Calculated properties

BaCu2O2 (I41/amd) | DFT-r2SCAN | field gradient Vzz (Ba) -8.49 ×10²¹ V/m² | field gradient's asymmetry (Ba) 0.00 | quadrupole coupling size (Ba) 48.5 MHz | highest NQR line (Ba) 24.2 MHz | field gradient Vzz (Cu) -9.89 ×10²¹ V/m² | field gradient's asymmetry (Cu) 0.52
filled beta-Mn-type Mo3Pd2N | DFT-r2SCAN | reflectance (450 nm) 64 % | reflectance (550 nm) 65 % | reflectance (633 nm) 67 % | reflectance (650 nm) 67 %
CsCu2AtCl2 (P2_1/m, No. 11) | r2SCAN+rVV10 shifted to the HSE06 gap | refractive index at 589 nm (at 38° from c) 2.02 | refractive index at 589 nm (along b) 2.06 | refractive index at 589 nm (at 17° from a) 2.16
KGaH4 (Pnma, No. 62) | r2SCAN+SOC | r2SCAN gap with the coupling 5.56 eV
Pd5AgGa3 (P6_3/mcm, No. 193) | DFT-r2SCAN | states at the Fermi level 0.34 per eV per atom
ordered Mg0.25Zn0.75S (P-43m, No. 215) | DFT-r2SCAN | mean Bader basin volume (Mg) 6.2 Å³ | mean Bader basin volume (Zn) 13.3 Å³ | mean Bader basin volume (S) 29.1 Å³
Hf4NiSi (I422, No. 97) | DFT-r2SCAN | mean Bader basin volume (Hf) 17.7 Å³ | mean Bader basin volume (Ni) 17.8 Å³ | mean Bader basin volume (Si) 20.9 Å³
Pd5Cu7 (C2/m) | DFT-r2SCAN | volume 13 Å³/atom
Fe3Ni2Rh (Cmmm, No. 65) | DFT-r2SCAN | nearest neighbours (Fe–Ni) 2.49 Å | nearest neighbours (Fe–Rh) 2.55 Å | nearest neighbours (Ni–Rh) 2.57 Å
HfPd6In5 (Cmmm, No. 65) | DFT-r2SCAN | permittivity at 633 nm (ε1) -3.2 | permittivity at 633 nm (ε2) 16
Sr2MnMoN4 (Pmmn, No. 59) | DFT-r2SCAN | energy of formation -0.9 eV/atom
LaCuSe2 (P3m1, No. 156) | r2SCAN+rVV10 | field gradient Vzz (La) 1.58 ×10²¹ V/m² | field gradient's asymmetry (La) 0.00 | quadrupole coupling size (La) 7.87 MHz | highest NQR line (La) 1.69 MHz | field gradient Vzz (Cu) -0.99 ×10²¹ V/m² | field gradient's asymmetry (Cu) 0.00
NbVGe4 (C2/m) | DFT-r2SCAN | wavelength (dip in reflectance) 630 nm | reflectance (dip in reflectance) 52 %
Rb2PaI2Br4 (I4/mmm, No. 139) | r2SCAN+rVV10 | mean Bader charge (Rb) 0.88 e | mean Bader charge (Pa) 2.22 e | mean Bader charge (I) -0.64 e | mean Bader charge (Br) -0.67 e
PbAl2Se2S2 (Cccm, No. 66) | DFT-HSE06 | theoretical least direct gap 3.02 eV | theoretical band gap with spin-orbit coupling 2.41 eV | theoretical least direct gap with spin-orbit coupling 2.41 eV
C5H5NIBr (P-1, No. 2) | r2SCAN+rVV10 | hole mass (at 14° from [101]) 6.1 m_e | hole mass (at 23° from [11−1]) 6.6 m_e | hole mass (at 24° from [1−1−1]) 30 m_e
Sc2CSb (R-3m, No. 166) | DFT-r2SCAN | interband ε2 (3 eV) 10 | interband ε2 (5 eV) 9.0
V6Ge2P (P-62m, No. 189) | DFT-r2SCAN | absorption of a small sphere in water (400 to 700 nm) 12 μm²/μm³ | absorption of a small sphere in water (700 to 1350 nm) 3.1 μm²/μm³
VCoRhIr (Pmmm) | DFT-r2SCAN | energy of formation -0.3 eV/atom
Na3InCr2S6 (C2/m, No. 12) | DFT-r2SCAN | magnetisation 0.31 T
V5W2Mo5 (C2/m) | DFT-r2SCAN | interband ε2 (3 eV) 21 | interband ε2 (5 eV) 17
NaSrTlSn (F-43m, No. 216) | DFT-r2SCAN | volume 30 Å³/atom
12R-Rb2LiFeF6 | DFT-HSE06 | sizes of the largest moments within atomic spheres (Fe) 4.14 μB
MgZr2Mn (P4/mmm) | DFT-r2SCAN | states at the Fermi level 0.67 per eV per atom